First-principles data

| Formula | Space group | Case | Functional | Remark | Result |
|---|---|---|---|---|---|
| Ca₂In₂O₅ (calcium indium oxide) | No. 121 | - | DSH | - | calculated minimum vertical band gap 4.293 eV |
| GaAl5As6 | C222 | on the lattice of GaAl5P6 | PBEsol | - | calculated minimum vertical band gap 1.132 eV |
| BaSrScSbO₆ | No. 216 | - | DSH | - | calculated band gap 6.99 eV |
| Ta5Ru | Cmmm | - | HSE06 | without LO-TO splitting | highest optical phonon frequency at Γ 204 1/cm |